Relaxed structures from a DFT study of one Ar atom in amorphous LaAlO3

They can include metastable forms, forms that only their symmetry keeps from distorting, and reference structures, such as a clean host or a free molecule. Many lattices were held, and may come from another functional. Learned potentials proposed many of the starting structures, and made any amorphous part.

A cell of the film with one added Ar (21 Al, 1 Ar, 21 La and 63 O atoms), relaxed in r2SCAN+rVV10:
106
Lattice="11.3085 -0.0974 0.2055 -0.0969 11.4172 0.0077 0.2044 0.0072 11.6078" pbc="T T T"
O 10.994 3.236 0.374
Al 9.385 4.214 0.5
O 0.986 5.923 0.53
La 3.497 5.931 0.458
O 8.132 5.702 0.736
Al 1.24 10.419 0.684
O 2.383 3.681 0.815
O 5.206 3.957 0.917
O 6.375 10.159 0.871
O 0.861 0.704 0.981
O 3.798 1.259 1.163
O 8.278 2.954 1.151
Al 0.602 4.369 1.332
Al 3.899 2.974 1.437
O 4.72 7.724 1.46
O 0.155 9.214 1.587
La 10.056 7.163 1.751
O 8.86 11.301 1.929
O 10.211 4.838 2.067
Al 7.672 10.044 2.078
O 8.12 8.355 2.198
La 4.533 10.358 2.317
La 6.913 4.673 2.465
O 2.138 10.434 2.484
La 1.671 1.379 2.887
O 1.019 4.043 3.035
O 6.123 2.221 3.064
O 3.316 5.905 3.053
Al 4.533 7.186 3.136
La 8.251 1.588 3.187
O 3.616 3.143 3.235
Al 0.64 9.777 3.16
O 6.098 6.567 3.631
Al 2.56 4.5 3.736
O 6.868 10.396 3.687
O 3.941 8.6 4
O 11.241 11.105 4.055
O 3.931 0.634 4.194
Al 4.813 2.174 4.169
O 9.851 6.868 4.179
O 8.278 3.903 4.252
O 0.876 8.485 4.361
La 7.687 7.934 4.653
La 10.413 4.536 4.834
Al 2.514 8.654 5.041
O 0.329 2.176 5.054
Al 10.72 0.568 5.398
O 9.033 1.024 5.367
O 2.184 4.2 5.418
Al 10.794 7.646 5.462
Ar 4.713 5.428 5.723
Al 3.511 0.2 5.846
O 5.244 2.599 5.771
O 2.519 10.157 5.922
O 9.695 8.893 6.018
Al 1.512 2.762 6.224
La 6.999 11.263 6.184
O 2.812 7.525 6.305
La 7.207 3.931 6.424
O 11.199 6.296 6.5
O 7.836 6.298 6.59
O 2.612 1.468 6.671
O 6.675 8.821 6.733
O 10.96 -0.082 6.995
O 4.768 11.312 6.952
O 9.399 3.921 7.073
La 2.016 5.7 7.364
La 4.362 8.893 7.445
Al 9.853 9.903 7.437
O 7.113 1.738 7.63
O 0.897 3.491 7.658
Al 7.022 7.354 7.733
O 5.364 6.777 8.042
O 8.421 10.753 7.962
La 4.733 2.095 8.133
La 9.518 1.816 8.177
La 1.294 11.194 8.521
La 9.73 5.813 8.626
O 6.155 4.069 8.668
O 10.813 9.184 8.676
O 2.884 9.661 8.926
O 3.51 4.633 9.054
Al 5.106 5.414 9.109
O 7.976 7.376 9.201
O 0.744 5.783 9.312
O 11.293 1.347 9.625
O 2.888 1.383 9.804
La 1.419 3.289 9.949
O 5.283 9.041 10.029
La 7.078 10.801 10.04
O 5.467 1.115 10.342
O 8.411 1.334 10.263
O 9.248 4.196 10.283
Al 3.572 9.107 10.421
Al 10.498 9.16 10.398
La 7.058 3.164 10.749
O 5.559 5.971 10.699
Al 1.023 6.863 10.653
O 2.604 7.664 10.737
O 0.509 10.315 10.745
O 10.764 7.534 10.978
O 8.997 9.835 10.958
Al 3.896 0.715 11.082
La 6.992 7.656 11.445
O 3.214 10.442 11.565
La 10.269 0.762 11.663

A cell of the film with one added Ar (21 Al, 1 Ar, 21 La and 63 O atoms), relaxed in r2SCAN+rVV10:
106
Lattice="11.3085 -0.0974 0.2055 -0.0969 11.4172 0.0077 0.2044 0.0072 11.6078" pbc="T T T"
La 3.636 5.713 0.387
O 10.943 3.085 0.481
Al 9.429 4.287 0.508
O 8.127 5.762 0.746
Al 1.175 10.469 0.691
O 2.422 3.48 0.879
O 5.243 3.812 0.945
O 6.226 10.097 0.903
O 0.856 0.753 0.961
O 3.879 1.14 1.205
O 8.261 3.084 1.196
Al 0.669 4.294 1.25
Al 3.939 2.844 1.495
O 5.184 7.078 1.579
O -0.021 9.422 1.634
La 9.922 7.33 1.718
O 8.754 -0.026 1.83
O 10.41 5.068 1.843
Ar 1.628 7.251 2.113
Al 7.551 10.078 2.091
O 7.982 8.388 2.3
La 6.853 4.807 2.476
O 2.094 10.476 2.524
La 4.508 10.47 2.454
La 1.599 1.44 2.866
O 1.032 4.078 2.999
O 3.547 5.661 3.13
La 8.303 1.707 3.203
Al 0.573 9.877 3.202
O 3.571 2.998 3.257
Al 4.675 6.976 3.276
O 6.226 2.471 3.488
O 6.77 10.465 3.695
Al 2.589 4.403 3.755
O 3.91 8.495 3.756
O 6.097 6.392 4.139
O 9.879 6.973 4.147
O 11.171 11.205 4.053
O 8.397 4.068 4.17
O 4.115 0.675 4.354
Al 4.771 2.322 4.385
O 0.866 8.619 4.422
La 7.707 7.966 4.72
La 10.465 4.606 4.877
Al 2.579 8.609 4.928
O 0.279 2.225 5.075
Al 10.685 0.613 5.435
O 9.003 1.027 5.358
O 2.178 4.147 5.415
Al 10.802 7.715 5.463
Al 3.525 0.177 5.921
O 4.887 3.066 5.932
O 2.681 10.069 5.853
O 2.988 7.427 6.107
O 9.678 8.933 6.054
La 6.961 11.268 6.157
Al 1.487 2.737 6.251
La 7.074 4.13 6.251
O 11.265 6.335 6.43
O 7.956 6.367 6.601
O 2.526 1.391 6.692
O 6.651 8.829 6.783
O 10.931 -0.057 7.021
O 9.323 3.971 7.019
O 4.755 11.336 7.063
O 7.051 1.818 7.344
La 2.175 5.669 7.258
La 4.343 8.859 7.448
Al 9.802 9.947 7.477
O 0.895 3.526 7.658
Al 7.023 7.338 7.724
O 5.374 6.637 7.871
O 8.368 10.808 7.998
La 9.403 1.879 8.127
La 4.723 2.147 8.151
La 9.764 5.83 8.524
O 6.255 4.021 8.625
La 1.24 11.224 8.582
O 10.739 9.204 8.716
O 2.748 9.53 8.892
O 3.569 4.559 9.04
Al 5.164 5.337 9.018
O 0.782 5.968 9.035
O 7.953 7.326 9.194
O 11.216 1.393 9.601
O 2.838 1.395 9.844
La 1.363 3.348 9.945
O 5.216 9.018 9.98
La 7.037 10.787 10.103
O 8.34 1.359 10.234
O 5.444 1.093 10.344
O 9.346 4.244 10.302
Al 3.506 9.089 10.396
Al 10.474 9.118 10.438
Al 1.129 6.799 10.516
O 5.645 5.835 10.612
La 7.089 3.256 10.77
O 2.686 7.602 10.831
O 0.415 10.368 10.765
O 10.935 7.536 11.047
O 8.906 9.608 11.037
Al 3.873 0.694 11.089
La 7.003 7.62 11.423
O 3.126 10.426 11.533
O 1.398 5.447 11.59
La 10.251 0.822 11.653

A cell of the film with one added Ar (21 Al, 1 Ar, 21 La and 63 O atoms), relaxed in r2SCAN+rVV10:
106
Lattice="11.3085 -0.0974 0.2055 -0.0969 11.4172 0.0077 0.2044 0.0072 11.6078" pbc="T T T"
O 1.302 5.667 0.215
O 11.056 3.262 0.286
Al 9.49 4.343 0.445
La 3.751 5.664 0.429
Al 0.852 10.57 0.539
O 2.486 3.45 0.748
O 8.289 5.8 0.742
O 5.29 3.733 0.932
O 6.228 9.907 0.898
O 3.982 0.974 1.023
O 0.671 0.784 1.094
O 8.391 3.056 1.11
Al 0.748 4.323 1.219
Al 3.97 2.689 1.331
O 8.677 -0.004 1.577
O 5.409 6.857 1.679
O 0.102 9.459 1.698
La 10.142 7.29 1.761
Ar 2.287 7.867 1.779
O 10.453 5.005 1.894
Al 7.624 10.022 2.002
O 8.165 8.369 2.288
La 6.955 4.746 2.436
La 4.571 10.472 2.494
La 1.598 1.406 2.939
O 1.102 3.976 2.936
O 3.634 2.918 3.147
O 3.492 5.7 3.116
O 2.251 10.587 3.053
La 8.362 1.61 3.155
Al 4.775 6.865 3.345
Al 0.657 9.909 3.283
O 6.334 2.491 3.45
O 6.904 10.481 3.62
Al 2.652 4.344 3.686
O 4.135 8.449 3.829
O 11.061 11.173 4.035
O 8.495 4.002 4.114
O 6.168 6.208 4.22
O 9.926 6.918 4.158
Al 4.864 2.343 4.323
O 4.404 0.647 4.414
O 0.931 8.539 4.388
La 7.737 7.94 4.685
La 10.532 4.579 4.816
Al 2.676 8.614 4.868
O 0.267 2.203 5.074
O 2.191 4.15 5.34
Al 10.653 0.597 5.424
O 8.981 1.034 5.359
Al 10.848 7.691 5.459
O 4.902 3.156 5.839
Al 3.591 0.17 5.881
O 2.757 10.05 5.854
O 9.686 8.906 6.001
La 7.095 4.17 6.142
O 3.029 7.446 6.097
La 6.91 11.264 6.101
Al 1.528 2.747 6.19
O 11.297 6.331 6.459
O 2.539 1.376 6.561
O 7.932 6.392 6.591
O 6.602 8.842 6.719
O 9.367 4.002 6.967
O 10.785 11.327 7.009
O 4.75 11.342 7.101
La 2.18 5.693 7.24
O 7.043 1.846 7.254
Al 9.741 9.91 7.441
La 4.255 8.931 7.482
O 1.021 3.542 7.616
Al 7 7.382 7.695
La 9.376 1.899 8.015
O 5.331 6.795 7.994
O 8.313 10.783 7.966
La 4.771 2.191 8.088
O 6.302 4.111 8.513
La 9.768 5.837 8.483
La 1.185 11.257 8.516
O 10.644 9.121 8.668
O 2.451 9.383 8.829
O 3.631 4.551 9.016
Al 5.201 5.382 9.012
O 0.826 5.86 9.123
O 7.921 7.355 9.167
O 11.25 1.505 9.509
O 2.935 1.213 9.727
La 1.534 3.316 9.876
O 8.361 1.395 10.113
O 4.734 10.103 10.113
La 7.081 10.852 10.132
O 5.568 1.327 10.277
O 9.311 4.298 10.252
Al 10.381 9.097 10.384
Al 3.217 9.207 10.381
Al 1.262 6.808 10.511
O 5.749 5.787 10.617
O 2.927 7.501 10.613
La 7.071 3.307 10.691
Al 4.082 0.397 10.857
O 11.398 10.457 10.893
O 8.782 9.373 11.016
O 11.14 7.662 11.075
La 7.188 7.547 11.498
La 10.201 1.136 11.567
O 2.725 10.367 11.606

A cell of the film with one added Ar (21 Al, 1 Ar, 21 La and 63 O atoms), relaxed in r2SCAN+rVV10:
106
Lattice="11.3085 -0.0974 0.2055 -0.0969 11.4172 0.0077 0.2044 0.0072 11.6078" pbc="T T T"
O 11.134 3.411 0.306
Al 0.476 10.598 0.473
Al 9.483 4.31 0.602
O 1.094 6.026 0.631
La 3.642 5.969 0.554
O 2.482 3.765 0.711
O 5.281 3.876 0.915
O 8.284 5.682 0.941
O 6.262 9.614 1.125
O 3.638 1.198 1.164
O 8.412 2.971 1.194
O 8.419 -0.045 1.323
O 0.422 0.736 1.267
Al 3.913 2.926 1.342
Al 0.755 4.411 1.331
O 0.075 9.362 1.625
O 5.452 6.776 1.783
La 10.285 7.129 1.933
Al 7.68 9.925 2.115
O 10.385 4.816 2.154
O 8.364 8.35 2.372
La 4.6 10.508 2.442
La 6.877 4.605 2.543
La 1.669 1.415 2.951
O 1.145 3.91 3.012
O 2.382 10.016 3.026
O 3.708 3.176 3.135
O 3.289 5.947 3.142
La 8.313 1.452 3.194
Al 0.66 9.778 3.187
O 6.188 2.103 3.257
Al 4.769 6.869 3.432
O 7.046 10.508 3.694
Al 2.642 4.475 3.754
O 4.359 8.527 3.896
O -0.004 11.204 3.881
Al 4.785 2.278 4.249
O 8.349 3.752 4.211
O 0.809 8.371 4.236
O 3.858 0.769 4.264
O 6.089 6.075 4.306
O 9.849 6.728 4.262
Al 2.614 8.729 4.53
La 7.741 7.825 4.701
La 10.434 4.433 4.872
O 0.385 2.138 5.115
O 9.123 0.906 5.366
O 2.307 4.14 5.417
Al 10.808 0.503 5.471
Al 10.831 7.588 5.47
O 2.605 10.054 5.739
O 4.998 2.981 5.794
O 2.869 7.444 5.782
Al 3.434 0.184 5.87
O 9.724 8.86 5.997
La 7.042 11.148 6.219
Al 1.563 2.772 6.277
La 7.062 4.111 6.255
O 8.015 6.293 6.529
O 11.28 6.261 6.511
O 6.67 8.696 6.701
O 2.535 1.393 6.781
O 4.763 11.281 6.855
O 9.337 3.889 7.018
La 4.237 8.794 7.027
O 10.936 11.245 7.071
La 2.145 5.781 7.208
O 7.086 1.771 7.311
Al 9.85 9.844 7.451
O 0.899 3.69 7.579
Al 7.035 7.196 7.656
O 5.324 6.599 7.759
La 9.388 1.77 8.025
O 8.447 10.747 7.994
La 4.789 2.096 8.098
La 9.839 5.721 8.54
O 6.246 4.05 8.599
O 10.696 8.993 8.694
La 1.219 11.215 8.738
O 3.574 4.49 8.819
O 2.992 9.551 8.819
Al 5.109 5.344 8.965
O 7.938 6.964 9.141
O 0.979 5.931 9.327
O 11.321 1.548 9.547
Ar 5.808 8.816 9.467
O 2.949 1.405 9.716
La 1.55 3.421 9.818
O 8.33 1.492 10.153
Al 10.126 9.04 10.344
O 9.331 4.295 10.399
O 5.484 1.502 10.473
Al 3.194 9.448 10.549
O 5.505 5.959 10.556
La 7.062 3.419 10.714
Al 1.127 6.961 10.727
O 8.468 9.21 10.81
La 7.043 11.058 10.779
O 10.898 10.516 10.924
Al 3.917 0.668 11.028
O 2.7 7.821 10.951
O 10.866 7.641 11.122
O 4.565 10.439 11.138
O 2.158 10.7 11.199
La 10.172 1.362 11.572
La 7.277 7.374 11.585

A cell of the film (21 Al, 21 La and 63 O atoms), relaxed in r2SCAN+rVV10:
105
Lattice="11.3085 -0.0974 0.2055 -0.0969 11.4172 0.0077 0.2044 0.0072 11.6078" pbc="T T T"
O 10.985 3.231 0.388
Al 9.381 4.235 0.502
La 3.544 5.915 0.524
O 0.995 5.933 0.559
O 8.143 5.727 0.726
Al 1.228 10.443 0.664
O 2.378 3.69 0.786
O 5.211 3.916 0.911
O 6.28 10.032 0.919
O 0.822 0.712 0.988
O 3.798 1.256 1.151
O 8.247 2.993 1.153
Al 0.595 4.379 1.336
Al 3.874 2.97 1.417
O 0.191 9.228 1.588
O 5.273 6.998 1.683
La 10.088 7.179 1.775
O 8.738 11.341 1.872
O 10.208 4.859 2.056
Al 7.627 10.022 2.092
O 8.13 8.348 2.293
La 4.571 10.544 2.444
La 6.856 4.787 2.453
O 2.182 10.471 2.476
La 1.634 1.42 2.881
O 1.003 4.035 3.04
La 8.256 1.664 3.191
O 3.582 3.169 3.194
O 3.266 5.923 3.152
Al 0.7 9.783 3.156
O 6.125 2.269 3.268
Al 4.66 6.979 3.352
O 6.814 10.419 3.689
Al 2.532 4.499 3.77
O 4.02 8.565 3.797
O -0.023 11.191 3.857
O 8.258 3.984 4.241
O 6.051 6.303 4.21
O 9.88 6.877 4.196
O 3.922 0.754 4.276
Al 4.738 2.338 4.279
O 0.931 8.459 4.321
La 7.727 7.929 4.711
La 10.378 4.545 4.882
Al 2.619 8.559 4.896
O 0.311 2.176 5.05
O 9.051 0.973 5.316
Al 10.733 0.547 5.395
O 2.211 4.159 5.442
Al 10.841 7.666 5.457
O 4.971 3.024 5.835
O 2.637 10.05 5.802
Al 3.467 0.175 5.868
O 9.737 8.926 6
O 3.016 7.396 6.103
La 6.989 11.273 6.146
Al 1.484 2.744 6.241
La 7.03 4.217 6.322
O 11.262 6.327 6.505
O 8.008 6.406 6.631
O 2.524 1.4 6.708
O 6.686 8.837 6.776
O 4.748 11.335 6.946
O 10.962 -0.071 7.005
O 9.294 3.98 7.036
La 2.1 5.692 7.303
O 7.057 1.808 7.385
La 4.367 8.855 7.391
Al 9.834 9.93 7.435
O 0.829 3.535 7.627
Al 7.049 7.361 7.746
O 5.416 6.626 7.854
O 8.398 10.789 7.954
La 9.421 1.878 8.106
La 4.722 2.148 8.094
La 9.768 5.814 8.604
La 1.248 11.209 8.564
O 6.22 4.04 8.69
O 10.756 9.194 8.69
O 2.774 9.527 8.832
O 3.552 4.524 8.916
Al 5.114 5.366 9.042
O 7.965 7.348 9.228
O 0.844 5.813 9.305
O 11.237 1.384 9.6
O 2.862 1.402 9.796
La 1.378 3.315 9.916
O 5.228 9.041 9.94
La 7.05 10.759 10.041
O 8.358 1.327 10.208
O 5.463 1.101 10.33
O 9.275 4.207 10.283
Al 3.52 9.12 10.348
Al 10.458 9.147 10.411
O 5.478 5.996 10.619
Al 1.061 6.871 10.677
La 7.048 3.163 10.76
O 2.636 7.687 10.847
O 0.443 10.344 10.752
O 10.792 7.532 10.988
O 8.937 9.769 10.987
Al 3.885 0.728 11.057
La 7.03 7.589 11.45
O 3.163 10.466 11.482
La 10.235 0.801 11.64

A cell of the film with one added Ar (21 Al, 1 Ar, 21 La and 63 O atoms), relaxed in r2SCAN+rVV10:
106
Lattice="11.4109 -0.0648 0.4733 -0.0711 11.2932 -0.0575 0.4808 -0.0543 11.5943" pbc="T T T"
O 3.579 5.168 0.148
O 2.933 8.935 0.15
La 0.482 8.681 0.479
O 5.557 9.61 0.692
La 7.348 10.911 0.709
O 9.521 2.56 0.854
Ar 7.728 7.666 0.879
O 5.589 1.484 1.129
Al 1.311 2.52 1.186
La 8.284 4.467 1.418
La 3.866 10.837 1.469
Al 9.983 1.035 1.581
Al 0.473 5.624 1.559
O 1.226 4.095 1.944
O 2.424 1.412 2.042
O 1.515 6.94 2.136
O 0.589 10.227 2.345
La 3.441 4.929 2.407
O 4.897 6.831 2.368
O 11.372 1.581 2.57
O 8.79 0.312 2.679
Al 5.788 2.211 2.727
Al 1.134 0.535 2.904
O 10.391 5.252 2.918
O 10.274 8.028 2.862
O 7.218 3.178 2.991
O 7.851 6.251 3.393
O 4.706 3.398 3.498
O 5.201 0.784 3.647
Al 9.529 6.623 3.581
Al 2.145 7.645 3.626
O 3.424 8.884 3.639
Al 5.013 8.028 3.663
O 6.195 9.382 3.774
Al 11.037 9.173 3.951
Al 9.023 0.128 4.392
O 2.824 6.239 4.393
O 0.843 8.459 4.5
O 1.558 0.455 4.563
La 6.391 4.909 4.631
Al 5.899 10.903 4.599
La 11.003 3.446 4.656
O 2.021 3.576 4.716
O 9.773 9.94 4.861
O 9.905 1.454 5.08
La 3.565 1.966 5.216
O 5.508 7.265 5.183
O 7.522 0.054 5.3
O 9.667 6.828 5.345
O 8.67 4.161 5.444
La 7.691 8.431 5.527
Al 2.364 5.082 5.604
La 2.549 9.907 6.005
O 4.842 10.814 6.013
O 0.745 5.415 6.128
O 5.696 3.08 6.36
Al 8.899 5.592 6.389
La 8.003 2.202 6.751
O 3.615 4.843 6.807
O 7.338 6.253 6.75
La 11.375 0.694 6.98
O 2.468 0.871 6.988
O 10.76 2.973 7.03
La 11.234 7.568 7.097
O 2.524 7.879 7.092
O 0.397 9.832 7.117
O 6.608 9.21 7.486
La 4.964 7.063 7.615
Al 4.815 3.857 7.677
Al 5.455 10.567 7.662
Al 11.327 4.416 7.831
O 9.86 5.44 7.838
O 9.167 8.266 8.122
O 9.211 0.586 8.172
O 6.364 0.621 8.438
O 4.178 9.812 8.586
O 5.571 5.056 8.69
O 0.643 3.938 8.83
O 0.697 6.762 8.826
Al 2.095 7.833 8.79
O 7.948 3.194 8.855
Al 7.644 8.689 8.852
O 4.049 2.921 8.958
Al 7.878 0.312 9.243
La 2.434 1.236 9.3
O 11.601 0.84 9.415
La 7.874 5.459 9.371
O 3.473 7.081 9.573
O 6.611 7.512 9.619
O 1.745 9.343 9.712
La 10.61 9.959 9.722
O 8.038 10.015 9.923
La 2.601 4.777 9.977
La 10.163 2.533 10.104
Al 3.433 9.773 10.194
La 6.046 2.658 10.574
O 7.978 1.233 10.717
Al 11.05 6.357 10.699
O 9.788 5.162 10.818
O 3.731 0.085 10.905
O 1.877 2.691 11.097
O 10.663 8.02 11.125
O 7.067 4.475 11.459
O 0.841 6.024 11.483
La 5.154 7.251 11.568
O 10.493 11.003 11.902

A cell of the film with one added Ar (21 Al, 1 Ar, 21 La and 63 O atoms), relaxed in r2SCAN+rVV10:
106
Lattice="11.4109 -0.0648 0.4733 -0.0711 11.2932 -0.0575 0.4808 -0.0543 11.5943" pbc="T T T"
La 1.019 8.619 0.427
O 6.109 9.052 0.734
La 8.363 9.097 0.789
Al 1.149 2.402 0.906
La 4.83 11.053 0.875
O 9.275 2.667 1.122
La 7.992 4.894 1.242
O 4.988 2.732 1.276
Al 9.746 0.98 1.511
O 2.369 1.244 1.503
Al 0.421 5.551 1.454
O 1.211 4.005 1.615
O 1.584 6.726 2.107
La 3.463 4.634 2.186
O 0.604 10.143 2.227
O 11.308 1.434 2.367
O 4.877 6.541 2.408
Al 1.275 0.465 2.648
O 10.241 5.247 2.642
O 10.164 8.073 2.647
Al 5.72 2.477 2.811
O 8.867 0.445 2.925
O 7.195 3.376 3.07
O 7.785 6.396 3.169
O 5.498 0.817 3.377
Al 9.49 6.642 3.386
La 9.405 2.946 3.636
Al 5.022 7.9 3.564
O 6.163 9.299 3.608
Al 2.12 7.28 3.703
O 3.378 8.514 3.722
Al 11.056 9.083 3.791
O 4.654 3.45 3.862
O 1.766 0.496 4.32
O 0.787 8.267 4.328
Al 6.004 10.851 4.393
O 2.454 5.795 4.546
Al 9.112 -0.003 4.603
La 6.193 4.98 4.827
O 9.814 9.761 4.79
Ar 11.48 4.274 5.071
O 9.646 6.758 5.137
O 5.526 7.255 5.142
O 7.481 11.103 5.286
O 9.814 1.393 5.399
La 3.897 1.806 5.42
La 7.707 8.403 5.399
O 8.448 4.037 5.511
La 2.517 9.854 5.731
O 2.17 3.127 5.82
O 4.919 10.781 5.815
Al 2.469 4.852 6.039
Al 8.894 5.558 6.198
La 0.45 1.293 6.375
O 5.829 2.921 6.62
O 4.126 5.038 6.63
O 7.382 6.259 6.703
O 0.35 10.015 6.782
O 2.709 0.615 7.036
La 11.243 7.652 6.967
O 2.432 7.945 6.998
La 8.087 2.086 7.249
O 6.719 9.15 7.345
O 1.342 5.205 7.358
O 9.944 5.585 7.546
Al 5.577 10.501 7.466
La 4.995 7.137 7.621
Al 4.915 3.919 7.74
O 10.655 2.971 7.918
O 9.242 8.332 8.011
Al 11.16 4.594 8.281
O 6.49 0.455 8.399
O 4.396 9.577 8.393
Al 2.049 8.003 8.7
O 0.403 0.892 8.776
O 5.747 5.022 8.778
O 0.406 7.396 8.849
Al 7.712 8.698 8.75
O 9.106 0.701 8.94
O 3.848 3.121 8.898
La 2.607 1.13 9.28
La 8.033 5.567 9.285
O 7.978 3.22 9.363
La 10.693 10.068 9.447
O 3.304 7.056 9.506
O 6.649 7.501 9.466
O 1.993 9.551 9.653
Al 7.626 0.174 9.769
La 2.358 4.867 9.936
O 10.874 4.86 10.01
Al 3.74 9.75 10.008
O 8.113 9.813 10.024
La 10.284 2.309 10.258
O 4.22 0.089 10.558
La 5.824 3.061 10.636
O 1.427 2.636 10.794
Al 10.902 6.669 10.761
O 6.944 0.851 11.218
O 9.19 6.573 11.313
O 6.854 5.049 11.391
O 10.907 8.489 11.366
O 3.992 4.941 11.497
O 0.792 6.215 11.452
La 5.373 7.07 11.505
O 3.865 8.979 11.593
O 10.188 -0.097 11.736

A cell of the film with one added Ar (21 Al, 1 Ar, 21 La and 63 O atoms), relaxed in r2SCAN+rVV10:
106
Lattice="11.4109 -0.0648 0.4733 -0.0711 11.2932 -0.0575 0.4808 -0.0543 11.5943" pbc="T T T"
La 1.132 8.68 0.429
La 4.678 0.383 0.737
O 7.149 7.733 0.694
O 9.272 2.792 0.971
Al 1.124 2.487 1.067
La 8.467 9.302 1.167
O 4.925 2.661 1.262
La 8.113 4.922 1.395
Al 9.671 1.194 1.58
Al 0.517 5.652 1.589
O 2.302 1.274 1.658
O 1.23 4.069 1.844
O 1.594 6.992 2.1
La 3.558 4.677 2.189
O 0.449 10.154 2.171
O 4.812 6.664 2.439
O 11.237 1.569 2.534
Ar 3.299 10.035 2.542
O 8.773 0.152 2.692
Al 1.11 0.456 2.699
Al 5.748 2.517 2.806
O 10.024 8.12 2.871
O 7.147 3.491 2.987
O 10.44 5.329 2.956
O 5.466 0.842 3.31
O 7.841 6.361 3.496
Al 9.531 6.638 3.644
O 6.089 9.269 3.598
Al 5.024 7.814 3.747
Al 2.075 7.3 3.791
O 4.646 3.442 3.864
Al 11.033 9.142 3.903
O 2.473 5.668 4.165
O 3.422 8.269 4.307
Al 5.955 10.873 4.33
Al 9.033 0.078 4.415
O 1.585 0.315 4.369
O 0.771 8.315 4.431
La 10.853 3.393 4.611
La 6.394 4.866 4.813
O 9.871 9.958 4.904
O 9.807 1.443 5.13
O 1.718 3.132 5.06
La 3.619 1.797 5.204
O 5.658 7.149 5.233
O 7.445 11.137 5.188
O 9.717 6.821 5.386
La 7.712 8.4 5.435
O 8.675 4.132 5.507
Al 2.24 4.754 5.602
O 4.854 10.857 5.747
La 2.555 9.787 5.992
O 0.72 5.341 6.202
Al 8.928 5.588 6.391
O 5.765 2.979 6.495
O 3.64 4.795 6.655
La 11.549 0.763 6.839
O 7.423 6.295 6.823
O 2.511 0.804 6.945
La 8.047 2.15 7.069
O 10.555 2.886 7.148
O 2.38 7.819 7.103
O 0.343 9.881 7.07
La 11.224 7.568 7.162
O 6.73 9.231 7.36
Al 5.561 10.575 7.383
Al 4.769 3.868 7.632
La 4.964 7.078 7.613
Al 11.223 4.337 7.827
O 9.872 5.47 7.843
O 4.271 9.693 8.227
O 6.419 0.56 8.297
O 9.215 8.283 8.38
O 5.615 5.04 8.617
O 9.071 0.727 8.829
O 0.554 3.972 8.834
Al 2.08 7.931 8.809
O 3.879 3.09 8.934
Al 7.609 8.774 8.861
O 0.571 7.06 8.995
O 7.998 3.303 9.138
O 11.647 0.864 9.229
La 2.401 1.314 9.228
La 8.003 5.672 9.337
O 6.494 7.56 9.436
O 3.395 7.083 9.574
Al 7.552 0.32 9.651
O 1.986 9.479 9.728
La 10.51 10.156 9.655
La 2.424 4.87 9.938
Al 3.758 9.824 9.917
O 7.857 9.967 10.114
La 10.238 2.484 10.25
O 4.058 0.221 10.401
La 5.851 3.245 10.524
Al 11.011 6.693 10.908
O 1.509 2.669 10.978
O 9.755 5.526 10.952
O 6.905 1.1 11.066
O 6.944 5.009 11.415
O 4.106 4.946 11.519
O 0.879 6.18 11.542
O 10.798 8.366 11.496
O 4.119 9.126 11.492
La 5.51 7.064 11.584
O 10.305 0.105 11.754

A cell of the film with one added Ar (21 Al, 1 Ar, 21 La and 63 O atoms), relaxed in r2SCAN+rVV10:
106
Lattice="11.4109 -0.0648 0.4733 -0.0711 11.2932 -0.0575 0.4808 -0.0543 11.5943" pbc="T T T"
La 1.149 8.597 0.448
O 7.54 7.364 0.632
La 4.273 0.5 0.926
O 9.216 2.661 0.905
Ar 5.968 9.671 1.005
Al 1.02 2.492 1.119
O 4.804 2.722 1.332
La 8.712 9.08 1.254
La 8.086 5.01 1.364
Al 9.614 1.087 1.572
Al 0.434 5.6 1.603
O 2.214 1.315 1.768
O 1.154 4.039 1.948
O 1.548 6.881 2.14
O 0.519 10.105 2.217
La 3.476 4.74 2.278
O 4.863 6.734 2.4
O 11.162 1.511 2.546
O 8.711 0.086 2.709
Al 1.043 0.432 2.759
Al 5.715 2.574 2.829
O 10.199 8.007 2.875
O 7.101 3.579 2.957
O 10.341 5.268 2.95
O 5.391 0.902 3.385
O 7.818 6.51 3.561
Al 9.531 6.612 3.694
Al 2.125 7.455 3.713
Al 4.967 7.942 3.696
O 6.137 9.319 3.731
O 3.368 8.69 3.817
O 4.638 3.518 3.902
Al 11.066 9.119 3.941
O 2.734 5.957 4.313
Al 8.99 0.062 4.422
O 1.531 0.333 4.417
Al 5.927 10.936 4.402
O 0.804 8.337 4.492
La 10.832 3.372 4.631
La 6.349 4.954 4.803
O 1.816 3.305 4.91
O 9.8 9.892 4.852
O 9.818 1.397 5.136
O 5.461 7.244 5.24
O 7.49 -0.055 5.313
La 3.601 1.889 5.259
O 9.718 6.811 5.421
O 8.63 4.14 5.498
La 7.658 8.405 5.455
Al 2.282 4.892 5.593
O 4.819 10.898 5.816
La 2.542 9.84 5.928
O 0.698 5.37 6.128
Al 8.902 5.577 6.407
O 5.745 3.04 6.514
O 3.594 4.826 6.755
O 7.375 6.297 6.794
La 11.474 0.725 6.88
O 2.437 0.829 6.936
La 7.987 2.145 7.088
O 10.572 2.903 7.095
O 2.408 7.868 7.076
O 0.308 9.876 7.066
La 11.211 7.569 7.17
O 6.681 9.244 7.39
Al 5.513 10.593 7.451
La 4.936 7.118 7.64
Al 4.771 3.911 7.681
Al 11.262 4.343 7.786
O 9.862 5.431 7.851
O 6.371 0.592 8.339
O 4.242 9.73 8.327
O 9.181 8.238 8.367
O 0.667 3.893 8.734
O 5.585 5.089 8.683
Al 2.067 7.906 8.785
O 8.994 0.815 8.932
O 0.631 6.897 8.943
Al 7.595 8.781 8.864
O 3.907 3.074 8.964
O 7.923 3.328 9.144
La 2.318 1.375 9.21
O 11.571 0.869 9.265
La 7.986 5.681 9.356
O 6.484 7.587 9.489
O 3.392 7.086 9.576
Al 7.467 0.334 9.732
O 1.887 9.419 9.713
La 10.454 10.157 9.696
La 2.446 4.873 9.923
Al 3.627 9.83 9.98
O 7.889 9.983 10.077
La 10.202 2.595 10.232
O 3.805 0.217 10.519
La 5.829 3.177 10.555
O 9.842 5.299 10.848
Al 11.037 6.553 10.847
O 1.493 2.707 11.033
O 6.653 1.019 11.119
O 6.899 4.96 11.405
O 10.846 8.23 11.407
O 0.864 6.073 11.541
O 4.068 5.019 11.595
La 5.493 6.945 11.559
O 3.896 9.081 11.571
O 10.283 11.155 11.815
